Simulation summary

Ru2NiCuAl2 (space group P4mm, tetragonal), neutral Ni_Cu center, supercell of 24 atoms
functional: mBEEF
density of states N(E) averaged over approximately EF ± 0.4 eV: 0.857 states/eV per atom

Ba2V5O9 (space group P4/mmm, tetragonal), S_O center (site 4 of 4), 1 out of 18
functional: hybrid DFT (HSE06)
remark: doubtful: this method may have relaxed the cell to another structure than the given one
density of states N(E) averaged over approximately EF ± 0.4 eV: 0.139 states/eV per atom

ordered WHf0.5Ti0.5SiGe3 (space group C2, monoclinic)
functional: revTPSS
density of states N(E) averaged over approximately EF ± 0.4 eV: 0.416 states/eV per atom

IrPtGe (space group F-43m, cubic), Ni_Pt center, 1 out of 8
functional: hybrid DFT (HSE06)
density of states N(E) averaged over approximately EF ± 0.4 eV: 0.282 states/eV per atom